Simulation summary

crystal  space group  case  method  remark  result
amorphous Si₃N₄, surface groups: 4.3 NH₂/nm² + 4.3 NH/nm²  -  reaction N-H* + MoO2Cl2 → N-MoO2Cl* + HCl at a full inhibitor layer of acetylacetone (enol) (bound by Hacac + NH2* → C5H7O2* + NH3; 3.4 per nm²), 1.16 nm² supercell, gas pressure 10 Pa  transition-state theory on optB88-vdW//r2SCAN+rVV10  not checked against measurements; from a constrained structure, not a true saddle; its edge-sharing tetrahedra may be unusually reactive; one patch of a glass that a learned potential made; the final products' energy is unknown; the slab has a lower form; with estimated vibrations  log10 of the site-normalised net rate (s⁻¹) at 250 °C, parallel reactions not considered -28.9; log10 of the site-normalised net rate (s⁻¹) at 400 °C, parallel reactions not considered -22.5; log10 of the site-normalised net rate (s⁻¹) at 550 °C, parallel reactions not considered -18.4
cubic BAs  F-43m  interstitial H, neutral, 1 unpaired electron  r²SCAN  rough, as an atom is too loosely held to be harmonic  on-site IFC of H (softest axis) 1.5 eV/Å²; intermediate principal on-site spring constant k_mid of hydrogen 1.5 eV/Å²; H self-force constant along the stiffest principal axis 19.3 eV/Å²
amorphous InGaZnO₄ (a-InGaZnO₄)  -  O atom (bonded to 1 In, 1 Ga and 1 Zn; to 1 In, 1 Ga and 2 Zn without the defect; 2.64 Å from the defect) at an O vacancy (charge 0; the missing O was bonded to 1 In, 1 Ga and 1 Zn; nearest metals Zn at 1.6 Å, Ga at 1.9 Å, In at 1.9 Å, Ga at 2.6 Å and Ga at 3.0 Å)  r²SCAN  not checked against measurements; a learned potential made the glass; with the core hole its sign may differ  O 1s BE shift (initial state only) vs. mean O BE of the defect-free film -0.28 eV; initial-state O 1s core-level shift (CLS) from the same atom's binding energy in the pristine structure -0.21 eV
regular Si-Si bond near the SiO₂/Si(001) interface  -  0.2 Å into the amorphous SiO2 from interface 2, total charge +1, reaction: Si-H-Si → Si-Si + H on a nearby anion  r²SCAN  one path at one site in one model; the products have a lower arrangement; not checked against measurements  E_TS − E_FS 1.11 eV; total-energy change from initial to final state 0.48 eV
gas-phase dissociative electron attachment e⁻ + SiHMe(OEt)2 → SiMe(OEt)2 + H⁻  -  -  ωB97M-V//ωB97X-D3(BJ)  not checked against measurements  0 K thermochemical threshold energy 3.34 eV
O vacancy near the amorphous Al₂O₃/amorphous InGaZn₄O₇ interface  -  2.2 Å into the amorphous InGaZn4O7 from interface 1, total charge +2, reaction: H in the O vacancy + H on a nearby anion → the vacancy + H2  HSE06 + transition-state theory with a kT/h prefactor  one path at one site in one model; not checked against measurements  log10 k_r (s⁻¹, ZPE-corrected, T = 125 °C) 9.0; log10 k_r (s⁻¹, ZPE-corrected, T = 400 °C) 10.8
4H-SiC  P63mc  Cl on C's site next to a vacancy of Si, 4H polytype, charge 0, spin 1/2, on the hexagonal site of C and the quasi-cubic site of Si, about C1 symmetry, nucleus: Cl with 3 Si at 2.26 to 2.28 Å, part of the defect, 3.02 Å from the atom with the most spin  HSE  -  ³⁵Cl quadrupole coupling constant 16.6 MHz; asymmetry parameter η 0.18; net spin within the atom's Voronoi cell 0.011 electrons; N_p↑ − N_p↓ in the atom's PAW sphere 0.001 electrons; integrated d spin density inside the atomic PAW sphere 0.003 electrons
TaCl₂Br₃⁻(g) → TaCl₂Br₂(g) + Br⁻(g)  -  -  ωB97M-V//ωB97X-D3(BJ)  not checked against measurements  energy of dissociation at 0 K 2.34 eV
monoclinic HfO2  P21/c  F on O's site, threefold O site, charge -1  r²SCAN  -  F off-site displacement Δr 0.20 angstrom
orthorhombic hafnium monosilicide (HfSi)  Pnma, #62  0.2 atomic percent excess hafnium  RPBE + transition-state theory with r2SCAN vibrations  the same calculation in r2SCAN missed its lab check on diffusion in compounds; a lower path may exist  Arrhenius activation energy of the b-axis mass-transport diffusion coefficient of complete formula units (not a tracer coefficient) at 300 °C 1.53 eV; lg(D_∥b/(cm²/s)) for net, non-tracer transport of complete formula units, T = 100 °C -28.9; lg(D_∥b/(cm²/s)) for net, non-tracer transport of complete formula units, T = 300 °C -21.2; lg(D_∥b/(cm²/s)) for net, non-tracer transport of complete formula units, T = 400 °C -19.2
asymmetric 48.9° grain boundary (1 -4 0)/(-10 -2 7) (Σ51) in L12 Zr3Al  -  -  LAK + Landauer transport  the same calculation in r2SCAN missed its lab check on pure metals' clean boundaries; may depend on the cell's size  RA product 3.12 fΩ m²; mean electron reflection probability for incidence from the (1 -4 0) grain 62.5 %; mean electron reflection probability for incidence from the (-10 -2 7) grain 61.6 %; Landauer conductance per unit area 0.1989 ×10¹⁵ S/m²
TiN(100) (clean surface)  -  reaction [C5H4N]* + MoF6 → F* + [C5H4N]MoF5* at a full inhibitor layer of pyridine (bound by pyridine → C5H4N* + ½ H2; 4.5 per nm²), surface cell area 1.78 nm²  r2SCAN+rVV10  not checked against measurements; in the adsorbed product the ligand only bridges to the surface  ΔE_rxn (separated reactants → adsorbed products) -1.99 eV
triclinic PbPt₂O₄  P-1, #2  r²SCAN geometry, a < b < c setting  HSE  -  ρλ product (constant mean free path, from the direction-averaged conductivity) 31.1 ×10⁻¹⁶ Ω m²
gaseous InMe(OMe)2⁺  -  doublet, cation of: dimethoxo(methyl)indium  ωB97X-D3(BJ)  -  In–C distance (center to ligand) 2.080 angstrom; minimum In–O distance between central atom and ligand 1.916 angstrom; center-to-ligand d_max(In–O) 2.291 angstrom; minimum bond angle θ(C–In–O) 105 deg; largest angle subtended at In by C and O 167 deg; O–In–O angle 88 deg
the aqueous cleavage of the Si-O bond of Si(OSiH3)2(CH3)-OSiH3 (a cluster model of a low-k organosilicate) by acetic acid  -  3 further explicit waters, etchant at 1 mol/L, direct path with no adduct  LC-ωPBE-D3(BJ)/SMD//B3LYP-D4  this method missed its lab check; the change with temperature is unreliable  log10 of the Eyring rate constant per bond (s⁻¹) at 80 °C and 1 M etchant -2.8
the aqueous equilibrium [Ru(H2O)6]³⁺ + C2H7NO ⇌ [Ru(C2H7NO)(H2O)4]³⁺ + 2 H2O  -  ligand, in any protonation state: ethanolamine  ωB97M-V/C-PCM//B3LYP-D4 with no outer waters  the same calculation in ωB97M-V/SMD missed its lab check  common logarithm of the equilibrium binding constant at 25 °C 18.8